| Compound | Symmetry | System | Method | Remark | Formation enthalpy [eV] |
|---|---|---|---|---|---|
| Y3Ru2Ni intermetallic | No. 123 | Ru_Y^0 (8-fold site), 24-atom cell, chemical potentials of the pure elements | PET-OMat-S (machine-learned potential) | doubtful: a label or description may not fit the structure that was computed | 2.0 |
| scandium indium sulfide (ScInS3) | - | Va_S^0 (next to 2 In and 1 Sc) in a sheet, 20-atom cell, chemical potentials of the pure elements | BLYP | - | 1.6 |
| Ni4CuIn intermetallic | No. 216 | Va_In^0, 24-atom cell, chemical potentials of the pure elements | WC | not the ground state; doubtful: it includes the strain energy of another functional's geometry | 2.9 |
| Ca2AgGa6Sn intermetallic | No. 115 | Va_Ca^0, 30-atom cell, chemical potentials of the pure elements | r²SCAN | - | 2.4 |
| Ru3Sc3Ge2Si | No. 189 | H_i^0, 27-atom cell, chemical potentials of the pure elements | PET-OMat-S (machine-learned potential) | - | 0.1 |
| Ti4Ir3 | P-1 | neutral Ir vacancy (site 3 of 3), 28-atom cell, Ti-rich | optB88-vdW | doubtful: it includes the strain energy of another functional's geometry | 0.2 |
| zirconium telluride (ZrTe) | - | Zr_Te^0 in a sheet, 36-atom host supercell, Zr-rich regime | HSE | doubtful: it includes the strain energy of another functional's geometry | 1.7 |
| nickel zinc arsenide (NiZnAs) | No. 129 | Zn_Ni^0, 24-atom cell, chemical potentials of the pure elements | rev-vdW-DF2 | doubtful: it includes the strain energy of another functional's geometry | 1.1 |
| cesium gallium selenide (CsGaSe2) | No. 5 | Va_Cs^0, 32-atom cell, chemical potentials of the pure elements | r²SCAN+rVV10 | doubtful: it includes the strain energy of another functional's geometry | 4.1 |
| La2Pt4GeSi3 | P-4m2 | neutral Si vacancy (5-fold site), 30-atom cell, from the pure elements | r²SCAN+SOC | doubtful: it includes the strain energy of another functional's geometry | 2.5 |
| sodium lithium strontium phosphide (Na2Li2SrP2) | No. 166 | Va_P^0, 49-atom cell, chemical potentials of the pure elements | r²SCAN | - | 4.2 |
| gallium aluminum arsenide (Ga2Al5As7) | No. 160 | Va_As^0 (site 2 of 7), 42-atom cell, chemical potentials of the pure elements | r²SCAN | - | 3.8 |